First-principles data

Within r2SCAN-D4//ωB97X-D3(BJ), the gas-phase dissociation WOF4(AsH3) → WF4(AsH3) + O (remark: not checked against measurements) is found to have a bond dissociation energy at 0 K of 7.51 eV. Tris(dimethylamino)(methyl)silane adsorbed on amorphous SiO₂ with 4.1 OH per 100 Å² of surface (1.45 nm² supercell) was studied in transition-state theory on rev-vdW-DF2//r2SCAN+rVV10 (remark: not checked against measurements; one patch of a glass that a learned potential made; the slab has a lower form), where its Arrhenius activation energy of molecular desorption (250 °C) equals 1.09 eV, its log10 of the rate constant of molecular desorption in s⁻¹ (150 °C) equals 7.4, its log10 of the rate constant of molecular desorption in s⁻¹ (250 °C) equals 9.9, its log10 of the rate constant of molecular desorption in s⁻¹ (350 °C) equals 11.6 and its log10 of the rate constant of molecular desorption in s⁻¹ (450 °C) equals 12.8. MoO2Cl2 adsorbed on a full inhibitor layer of (dimethylamino)trimethylsilane (bound by SiMe3(NMe2) → SiC5H14N* + ½ H2; 2.0 per nm²), less one molecule per cell, on bare Mo(110) (1.54 nm² cell, gas at 10 Pa) was studied in transition-state theory on rev-vdW-DF2//r2SCAN+rVV10 (remark: not checked against measurements; with estimated vibrations), where its log10 of the equilibrium fractional coverage by the intact molecule, ignoring reactions (400 °C) equals 0.0. oxygen interstitial in a-InGaZnO₄ (at a site where it rests at charge 0 as a peroxide ion, with O bonded to In at 2.24 Å, In at 2.25 Å, In at 2.30 Å, and O bonded to Ga at 2.09 Å, Ga at 2.32 Å) was studied in DFT-r2SCAN (remark: a learned potential made the glass; not checked against measurements, and a related check on crystals missed; a single hole may be bound too weakly; one site in one model), where its effective correlation energy U equals -0.10 eV.